Q: What does r2SCAN give for Ta2Mn3Si (space group #194)?
A: The energy of the lowest non-altermagnetic order relative to the lowest altermagnetic order is -37.8 meV per magnetic atom.

Task: estimate the r2SCAN result for Gd2ZrO5 (space group #63).
Answer: energy of the lowest non-altermagnetic order relative to the lowest altermagnetic order -3.6 meV per magnetic atom